First-principles data

With rev-vdW-DF2//r2SCAN+rVV10, we obtain for the ligand transfer F* + BCl3 → Cl* + BFCl2, which hands Cl to a top Ga atom (originally bonded to 3 F and 2 O) on fluorinated β-Ga2O3(010), with 11.6 F per nm² (1.37 nm² cell) (remark: not checked against measurements; the surface is metastable, as it has a lower form) a ΔE_min of the bound states found relative to the separated reactants of -1.53 eV.
Calculations on the ligand transfer F* + SiHCl(CH3)2 → Cl* + SiHF(CH3)2, which hands Cl to a top Hf atom (originally bonded to 5 F and 1 O) on amorphous HfO2 (6.7 F nm⁻²) (1.19 nm² cell) with HSE06-D3(BJ)//r2SCAN+rVV10 (remark: not checked against measurements; one patch of a glass that a learned potential made; the surface is metastable, as it has a lower form) yield a ΔE_min of the bound states found relative to the separated reactants of -1.35 eV and a reaction energy from the deepest bound state found to the separated products of 1.19 eV.
Calculations on the ligand transfer F* + Sn(CH3)4 → CH3* + SnF(CH3)3, which hands CH3 to a top Hf atom (originally bonded to 6 F) on HfF4 (100) (1.52 nm² cell) with rev-vdW-DF2//r2SCAN+rVV10 (remark: not checked against measurements) yield a ΔE_min of the bound states found relative to the separated reactants of -0.50 eV and a reaction energy from the deepest bound state found to the separated products of 1.68 eV.